Simulation summary

formula	symmetry	case	functional	result
Na4SSe	P4/mmm, no. 123	-	PBEsol on HSE06 bands + spin-orbit coupling	directionally averaged electron mobility at 300 K 94.21 cm²/(V s); electron mobility in the ab plane at 300 K 93.89 cm²/(V s); c-axis component of the electron mobility tensor at 300 K 94.86 cm²/(V s)
MgZrIrIn	F-43m	+1.5% biaxial strain in the (001) plane	PBEsol on HSE06 bands + spin-orbit coupling	directionally averaged electron mobility at 300 K 40.38 cm²/(V s); average in-plane electron mobility at 300 K (strain plane) 38.49 cm²/(V s); μe at 300 K (⊥ strained plane) 44.17 cm²/(V s); μh (300 K, directional average) 90.15 cm²/(V s); hole mobility at 300 K averaged over directions in the strained plane 89.41 cm²/(V s); hole mobility μh normal to the plane of strain at 300 K 91.62 cm²/(V s)